DFT results

zinc-blende SiGe (110) (F-43m), 9.9-Å-thick slab passivated with hydrogen by DFT-PBE → distance between the slab's top and bottom atomic planes, not counting H 7.846 Å, d_min (non-H atoms only) 2.403 Å